Relaxed structures from a DFT study of interstitial Au at the 30° Shockley partial in Si (Fd-3m)

They can include metastable forms and reference structures, such as a clean host or a free molecule. Learned potentials proposed many of the starting structures, and made any amorphous part.

The defect in the dipole's cell (AuSi576, charge -1), relaxed in r2SCAN:
577
Lattice="20.5541 -18.8822 0.9265 19.5229 18.8822 -0.7957 0 0 15.3992" pbc="T T T"
Si 11.99 9.034 -0.316
Si 27.566 9.821 -0.266
Si 25.382 6.667 -0.175
Si 25.36 9.016 -0.184
Si 14.231 9.815 -0.2
Si 14.256 12.182 -0.177
Si 16.548 3.534 -0.084
Si 23.225 3.528 -0.071
Si 16.497 5.89 -0.15
Si 23.171 5.881 -0.125
Si 18.723 6.669 -0.122
Si 18.704 9.025 -0.137
Si 20.928 9.807 -0.134
Si 20.937 12.164 -0.105
Si 23.157 12.95 -0.131
Si 16.499 12.957 -0.112
Si 23.193 15.306 -0.065
Si 21.016 2.74 -0.046
Si 16.561 15.316 -0.038
Si 18.803 16.108 -0.014
Si 12.377 -0.411 0.14
Si 18.91 -0.398 0.082
Si 14.548 0.39 0.068
Si 21.114 0.386 0.062
Si 25.749 -2.747 0.248
Si 12.42 -2.779 0.266
Si 28.084 -6.66 0.405
Si 10.286 -6.037 0.434
Si 10.282 -3.728 0.436
Si 30.327 -3.441 0.443
Si 30.317 -5.834 0.517
Si 8.046 -6.729 0.554
Si 5.877 -2.771 0.67
Si 32.593 -2.725 0.844
Si 5.954 -0.39 0.848
Si 3.79 0.411 0.94
Si 39.561 -0.407 1.072
Si 37.372 0.395 1.123
Si 4.064 2.766 1.162
Si 6.332 3.532 1.243
Si 32.809 -0.394 1.285
Si 6.376 5.897 1.319
Si 33.11 3.592 1.432
Si 33.128 5.933 1.476
Si 8.625 6.652 1.519
Si 28.701 6.706 1.602
Si 28.686 9.046 1.627
Si 10.875 9.843 1.585
Si 9.186 -0.624 1.716
Si 10.948 2.696 1.681
Si 30.904 2.84 1.659
Si 13.134 5.882 1.682
Si 26.504 5.887 1.737
Si 15.355 9.032 1.739
Si 24.252 9.799 1.749
Si 13.172 3.519 1.763
Si 26.552 3.533 1.787
Si 19.84 5.881 1.811
Si 15.365 6.671 1.76
Si 22.057 6.664 1.8
Si 22.035 9.017 1.787
Si 17.588 9.811 1.785
Si 24.252 12.148 1.775
Si 17.606 12.171 1.814
Si 19.836 12.954 1.83
Si 28.826 -0.379 1.943
Si 17.676 2.744 1.864
Si 24.349 2.742 1.854
Si 19.894 3.526 1.868
Si 19.89 15.311 1.903
Si 22.115 16.108 1.884
Si 15.593 -0.4 2.042
Si 22.257 -0.401 1.985
Si 11.244 0.369 2.037
Si 17.797 0.391 2.004
Si 24.458 0.387 1.951
Si 17.962 -16.117 2.094
Si 20.187 -15.32 2.077
Si 20.238 -12.962 2.149
Si 20.173 -3.537 2.114
Si 15.722 -2.755 2.128
Si 22.39 -2.754 2.119
Si 15.816 -12.165 2.202
Si 22.467 -12.178 2.167
Si 15.817 -9.815 2.228
Si 22.484 -9.818 2.197
Si 18.033 -9.029 2.192
Si 24.716 -9.038 2.244
Si 18.011 -6.676 2.179
Si 24.706 -6.676 2.223
Si 13.567 -5.908 2.241
Si 20.228 -5.891 2.17
Si 13.524 -3.555 2.192
Si 26.902 -3.523 2.214
Si 11.385 -9.07 2.346
Si 26.937 -5.886 2.302
Si 9.168 -2.884 2.327
Si 29.126 -2.7 2.298
Si 30.885 0.588 2.323
Si 29.199 -9.848 2.404
Si 11.373 -6.731 2.369
Si 31.45 -6.659 2.469
Si 6.94 -5.955 2.497
Si 6.96 -3.617 2.545
Si 33.702 -5.91 2.672
Si 33.755 -3.549 2.743
Si 7.258 0.367 2.696
Si 36.018 -2.774 2.823
Si 2.725 -0.406 2.86
Si 0.538 0.399 2.912
Si 36.292 -0.419 3.038
Si 34.132 0.398 3.137
Si 7.477 2.708 3.151
Si 34.202 2.77 3.314
Si 32.024 6.71 3.42
Si 9.747 3.436 3.537
Si 29.794 3.707 3.544
Si 9.752 5.828 3.479
Si 29.783 6.017 3.541
Si 11.991 9.031 3.537
Si 11.987 6.651 3.581
Si 27.578 9.811 3.578
Si 14.315 2.738 3.729
Si 27.654 2.759 3.718
Si 16.492 5.885 3.701
Si 23.179 5.882 3.722
Si 18.718 6.667 3.728
Si 25.391 6.671 3.669
Si 18.704 9.024 3.712
Si 25.366 9.022 3.662
Si 14.231 9.813 3.655
Si 20.929 9.808 3.716
Si 14.253 12.18 3.681
Si 20.944 12.165 3.743
Si 16.495 12.957 3.743
Si 23.167 12.952 3.716
Si 21.023 2.742 3.802
Si 16.541 3.527 3.768
Si 23.232 3.528 3.775
Si 16.554 15.317 3.819
Si 23.216 15.31 3.78
Si 18.794 16.107 3.843
Si 18.946 -0.396 3.922
Si 25.519 -0.398 3.92
Si 14.435 0.387 3.949
Si 21.148 0.389 3.904
Si 27.695 0.39 3.85
Si 21.277 -16.114 3.995
Si 16.884 -15.311 4.045
Si 23.518 -15.319 4.021
Si 19.051 -2.75 4.028
Si 12.223 -0.429 4.046
Si 16.917 -12.956 4.109
Si 23.575 -12.96 4.095
Si 19.136 -12.17 4.084
Si 19.144 -9.814 4.113
Si 21.367 -9.032 4.118
Si 21.348 -6.675 4.104
Si 16.899 -5.893 4.105
Si 23.573 -5.896 4.132
Si 16.845 -3.54 4.052
Si 23.523 -3.54 4.066
Si 12.413 -2.775 4.122
Si 25.743 -2.746 4.104
Si 25.817 -12.184 4.161
Si 12.505 -9.84 4.242
Si 25.843 -9.816 4.184
Si 14.709 -9.032 4.162
Si 14.689 -6.683 4.155
Si 28.083 -9.034 4.301
Si 28.091 -6.654 4.253
Si 10.243 -5.917 4.29
Si 10.223 -3.555 4.299
Si 30.343 -3.443 4.287
Si 8.043 -6.726 4.403
Si 30.331 -5.833 4.353
Si 5.919 -2.791 4.513
Si 6.137 -0.429 4.636
Si 32.631 -2.726 4.655
Si 3.931 0.393 4.744
Si 30.919 0.633 4.774
Si 32.981 -0.392 5.025
Si 39.505 -0.407 4.955
Si 37.313 0.393 5.013
Si 4.084 2.758 5.002
Si 6.346 3.523 5.077
Si 6.385 5.891 5.16
Si 33.132 3.619 5.256
Si 33.138 5.954 5.324
Si 30.928 2.885 5.391
Si 8.63 6.651 5.364
Si 10.874 9.849 5.433
Si 10.921 2.682 5.546
Si 13.125 5.87 5.536
Si 28.689 6.731 5.497
Si 28.682 9.064 5.499
Si 13.157 3.503 5.618
Si 26.54 3.544 5.638
Si 26.496 5.898 5.593
Si 15.36 6.661 5.612
Si 22.059 6.664 5.646
Si 15.354 9.024 5.589
Si 22.035 9.016 5.636
Si 17.588 9.807 5.634
Si 24.251 9.798 5.597
Si 24.248 12.146 5.628
Si 28.975 -0.352 5.716
Si 17.681 2.746 5.71
Si 24.341 2.746 5.71
Si 19.897 3.529 5.715
Si 19.842 5.883 5.658
Si 17.61 12.166 5.661
Si 19.841 12.953 5.677
Si 19.899 15.31 5.746
Si 22.126 16.108 5.726
Si 15.626 -0.4 5.847
Si 17.82 0.393 5.826
Si 24.435 0.392 5.837
Si 20.183 -15.318 5.934
Si 22.239 -0.4 5.858
Si 17.956 -16.118 5.952
Si 20.235 -12.96 6.002
Si 15.825 -12.153 6.048
Si 22.464 -12.172 6.02
Si 22.486 -9.812 6.047
Si 18.036 -9.024 6.043
Si 18.011 -6.672 6.033
Si 20.228 -5.89 6.023
Si 13.531 -3.557 6.04
Si 20.172 -3.535 5.966
Si 15.726 -2.754 5.969
Si 22.387 -2.753 5.972
Si 11.089 0.349 5.987
Si 15.821 -9.806 6.079
Si 24.719 -9.03 6.096
Si 24.714 -6.667 6.073
Si 13.573 -5.909 6.084
Si 26.948 -5.874 6.149
Si 26.917 -3.506 6.065
Si 29.154 -2.685 6.14
Si 11.385 -9.069 6.171
Si 11.376 -6.733 6.17
Si 29.201 -9.848 6.253
Si 31.443 -6.65 6.322
Si 9.143 -2.874 6.305
Si 6.935 -5.959 6.352
Si 6.943 -3.622 6.424
Si 33.691 -5.892 6.522
Si 33.729 -3.523 6.601
Si 7.095 0.396 6.65
Si 35.995 -2.764 6.676
Si 2.787 -0.405 6.656
Si 0.596 0.398 6.719
Si 36.17 -0.4 6.923
Si 9.143 -0.622 6.961
Si 33.965 0.417 7.024
Si 7.449 2.726 7.021
Si 34.161 2.78 7.162
Si 9.745 5.834 7.332
Si 32.025 6.721 7.27
Si 9.732 3.445 7.393
Si 29.837 3.584 7.371
Si 29.816 5.933 7.381
Si 11.983 6.654 7.431
Si 11.99 9.035 7.384
Si 27.563 9.827 7.432
Si 25.379 6.674 7.52
Si 25.358 9.022 7.513
Si 14.231 9.815 7.5
Si 14.255 12.184 7.523
Si 27.835 0.419 7.648
Si 14.329 2.737 7.576
Si 27.657 2.769 7.558
Si 16.548 3.533 7.616
Si 23.223 3.53 7.628
Si 16.498 5.889 7.551
Si 23.17 5.883 7.574
Si 18.723 6.669 7.578
Si 18.705 9.025 7.563
Si 20.93 9.807 7.566
Si 20.939 12.163 7.596
Si 23.159 12.949 7.568
Si 16.499 12.956 7.586
Si 23.196 15.305 7.635
Si 25.624 -0.39 7.737
Si 21.015 2.742 7.653
Si 16.557 15.315 7.66
Si 18.802 16.107 7.684
Si 21.291 -16.115 7.838
Si 12.377 -0.411 7.84
Si 18.907 -0.397 7.781
Si 14.548 0.39 7.768
Si 21.11 0.388 7.762
Si 16.863 -15.319 7.896
Si 23.53 -15.321 7.861
Si 23.581 -12.962 7.939
Si 19.13 -12.173 7.935
Si 16.836 -3.537 7.904
Si 23.529 -3.531 7.914
Si 19.043 -2.75 7.878
Si 16.908 -12.961 7.961
Si 25.823 -12.189 8.006
Si 19.144 -9.816 7.963
Si 25.845 -9.82 8.031
Si 14.705 -9.032 8.014
Si 21.368 -9.03 7.969
Si 14.68 -6.683 8.008
Si 21.353 -6.673 7.953
Si 16.89 -5.891 7.957
Si 23.579 -5.89 7.982
Si 12.42 -2.779 7.965
Si 25.755 -2.74 7.953
Si 12.491 -9.817 8.093
Si 28.083 -9.034 8.15
Si 28.087 -6.653 8.106
Si 10.287 -6.037 8.134
Si 10.283 -3.728 8.136
Si 30.323 -5.827 8.209
Si 30.326 -3.435 8.152
Si 8.045 -6.725 8.254
Si 5.88 -2.773 8.371
Si 32.6 -2.711 8.528
Si 5.958 -0.392 8.547
Si 3.796 0.411 8.638
Si 39.562 -0.407 8.762
Si 37.372 0.395 8.812
Si 4.066 2.766 8.862
Si 6.333 3.533 8.943
Si 32.833 -0.367 8.951
Si 6.377 5.898 9.019
Si 33.115 3.608 9.126
Si 33.132 5.946 9.174
Si 8.625 6.653 9.219
Si 30.897 2.898 9.321
Si 28.692 6.73 9.308
Si 28.682 9.063 9.331
Si 10.874 9.848 9.282
Si 9.187 -0.625 9.417
Si 10.949 2.696 9.381
Si 13.134 5.883 9.382
Si 26.498 5.902 9.433
Si 15.354 9.034 9.439
Si 24.252 9.8 9.45
Si 13.172 3.519 9.463
Si 26.542 3.552 9.484
Si 19.84 5.882 9.511
Si 15.365 6.672 9.46
Si 22.058 6.664 9.501
Si 22.036 9.017 9.488
Si 17.588 9.812 9.484
Si 24.253 12.148 9.475
Si 17.605 12.171 9.514
Si 19.836 12.954 9.529
Si 28.83 -0.362 9.647
Si 24.469 0.389 9.645
Si 17.677 2.744 9.564
Si 24.346 2.745 9.552
Si 19.894 3.528 9.568
Si 19.888 15.311 9.601
Si 22.114 16.107 9.583
Si 15.592 -0.4 9.742
Si 22.264 -0.398 9.677
Si 11.245 0.369 9.737
Si 17.796 0.391 9.704
Si 17.965 -16.117 9.792
Si 20.19 -15.319 9.776
Si 20.239 -12.962 9.849
Si 20.173 -3.534 9.811
Si 15.722 -2.754 9.828
Si 22.388 -2.751 9.816
Si 15.819 -12.157 9.901
Si 22.468 -12.176 9.867
Si 15.82 -9.809 9.927
Si 22.486 -9.816 9.896
Si 18.035 -9.026 9.891
Si 24.718 -9.035 9.944
Si 18.013 -6.673 9.878
Si 24.709 -6.672 9.923
Si 13.568 -5.906 9.942
Si 20.229 -5.888 9.869
Si 13.525 -3.553 9.892
Si 26.902 -3.515 9.921
Si 30.9 0.642 9.875
Si 11.385 -9.065 10.048
Si 26.94 -5.88 10.004
Si 9.17 -2.885 10.028
Si 29.126 -2.69 10.01
Si 29.199 -9.846 10.104
Si 11.373 -6.728 10.071
Si 31.447 -6.651 10.171
Si 6.941 -5.957 10.2
Si 6.962 -3.618 10.247
Si 33.697 -5.896 10.365
Si 33.734 -3.531 10.446
Si 7.259 0.366 10.397
Si 36.008 -2.771 10.518
Si 2.727 -0.406 10.554
Si 0.54 0.399 10.604
Si 36.295 -0.417 10.726
Si 34.13 0.38 10.807
Si 7.477 2.708 10.851
Si 34.195 2.758 11
Si 32.026 6.711 11.122
Si 9.747 3.436 11.237
Si 29.788 3.719 11.224
Si 9.752 5.829 11.178
Si 29.783 6.026 11.236
Si 11.99 9.035 11.235
Si 11.987 6.654 11.279
Si 27.579 9.81 11.287
Si 14.316 2.738 11.429
Si 27.646 2.779 11.406
Si 16.492 5.886 11.401
Si 23.179 5.882 11.423
Si 18.719 6.667 11.428
Si 25.39 6.674 11.371
Si 18.704 9.025 11.412
Si 25.365 9.023 11.364
Si 14.228 9.821 11.352
Si 20.929 9.808 11.416
Si 14.248 12.191 11.38
Si 20.943 12.166 11.443
Si 16.493 12.957 11.441
Si 23.166 12.951 11.416
Si 27.697 0.421 11.547
Si 21.023 2.742 11.501
Si 16.541 3.528 11.468
Si 23.232 3.528 11.476
Si 16.547 15.316 11.518
Si 23.215 15.31 11.48
Si 18.788 16.108 11.539
Si 18.949 -0.396 11.619
Si 25.525 -0.392 11.612
Si 14.436 0.387 11.649
Si 21.151 0.389 11.598
Si 21.277 -16.115 11.694
Si 16.878 -15.317 11.739
Si 23.518 -15.319 11.72
Si 19.052 -2.75 11.727
Si 12.224 -0.428 11.747
Si 16.914 -12.961 11.807
Si 23.575 -12.96 11.795
Si 19.133 -12.173 11.783
Si 19.143 -9.816 11.812
Si 21.366 -9.032 11.818
Si 21.348 -6.675 11.803
Si 16.899 -5.893 11.805
Si 23.573 -5.893 11.832
Si 16.845 -3.54 11.752
Si 23.518 -3.536 11.762
Si 12.414 -2.775 11.823
Si 25.735 -2.739 11.804
Si 25.817 -12.184 11.861
Si 12.506 -9.84 11.943
Si 25.843 -9.816 11.883
Si 14.71 -9.031 11.863
Si 14.69 -6.682 11.855
Si 28.082 -9.033 12.001
Si 28.091 -6.653 11.956
Si 10.243 -5.916 11.993
Si 10.224 -3.555 12
Si 30.333 -3.44 11.998
Si 8.043 -6.726 12.109
Si 30.329 -5.829 12.058
Si 5.918 -2.791 12.213
Si 6.134 -0.429 12.336
Si 30.94 0.608 12.319
Si 32.618 -2.721 12.371
Si 3.927 0.393 12.444
Si 39.508 -0.406 12.645
Si 32.99 -0.397 12.716
Si 37.32 0.396 12.703
Si 4.083 2.757 12.701
Si 6.346 3.522 12.776
Si 6.385 5.891 12.86
Si 30.925 2.845 13.042
Si 33.128 3.594 12.952
Si 33.136 5.934 13.022
Si 8.63 6.651 13.064
Si 10.874 9.851 13.132
Si 10.921 2.682 13.246
Si 13.125 5.872 13.235
Si 28.697 6.71 13.206
Si 28.686 9.049 13.205
Si 13.156 3.504 13.317
Si 26.54 3.544 13.339
Si 26.496 5.896 13.293
Si 15.359 6.664 13.31
Si 22.06 6.663 13.347
Si 15.352 9.028 13.286
Si 22.035 9.016 13.336
Si 17.587 9.808 13.334
Si 24.251 9.796 13.3
Si 24.248 12.145 13.33
Si 28.999 -0.369 13.422
Si 17.682 2.746 13.41
Si 24.342 2.744 13.41
Si 19.898 3.528 13.415
Si 19.842 5.882 13.358
Si 17.608 12.168 13.361
Si 19.839 12.954 13.376
Si 19.894 15.312 13.444
Si 22.122 16.109 13.423
Si 15.628 -0.401 13.547
Si 17.823 0.393 13.525
Si 24.433 0.389 13.531
Si 20.179 -15.319 13.633
Si 22.239 -0.402 13.552
Si 17.952 -16.117 13.651
Si 20.233 -12.962 13.701
Si 15.821 -12.162 13.747
Si 22.462 -12.174 13.719
Si 22.483 -9.815 13.747
Si 18.034 -9.028 13.743
Si 18.01 -6.675 13.733
Si 20.227 -5.891 13.722
Si 13.531 -3.558 13.741
Si 20.171 -3.537 13.665
Si 15.728 -2.755 13.669
Si 22.386 -2.754 13.671
Si 11.088 0.35 13.687
Si 15.819 -9.812 13.778
Si 24.715 -9.034 13.795
Si 24.709 -6.672 13.772
Si 13.573 -5.911 13.784
Si 26.904 -3.518 13.755
Si 29.136 -2.701 13.848
Si 11.385 -9.073 13.872
Si 11.377 -6.736 13.871
Si 26.94 -5.882 13.851
Si 29.201 -9.848 13.952
Si 31.442 -6.649 14.027
Si 9.142 -2.874 14.005
Si 6.934 -5.959 14.055
Si 6.942 -3.621 14.125
Si 33.689 -5.886 14.226
Si 33.728 -3.516 14.311
Si 7.093 0.396 14.35
Si 35.998 -2.763 14.379
Si 2.78 -0.403 14.355
Si 0.587 0.398 14.42
Si 36.2 -0.402 14.62
Si 9.141 -0.621 14.66
Si 33.992 0.396 14.742
Si 7.448 2.727 14.721
Au 31.065 -0.213 14.878
Si 34.155 2.762 14.867
Si 9.744 5.834 15.032
Si 32.024 6.703 14.968
Si 9.731 3.445 15.093
Si 29.856 3.505 15.072
Si 29.829 5.875 15.083
Si 11.983 6.654 15.13
Si 27.804 0.397 15.336
Si 14.329 2.738 15.275
Si 27.655 2.746 15.253
Si 25.595 -0.396 15.44
Si 21.287 -16.115 15.537
Si 16.854 -15.325 15.597
Si 23.527 -15.323 15.56
Si 23.579 -12.964 15.638
Si 19.127 -12.177 15.635
Si 16.837 -3.539 15.604
Si 23.526 -3.537 15.614
Si 19.045 -2.752 15.579
Si 16.905 -12.967 15.66
Si 25.821 -12.192 15.705
Si 19.142 -9.819 15.663
Si 25.842 -9.824 15.73
Si 14.702 -9.039 15.713
Si 21.365 -9.034 15.669
Si 14.679 -6.688 15.707
Si 21.35 -6.676 15.653
Si 16.889 -5.894 15.656
Si 23.575 -5.894 15.681
Si 12.489 -9.831 15.792
Si 28.079 -9.039 15.849
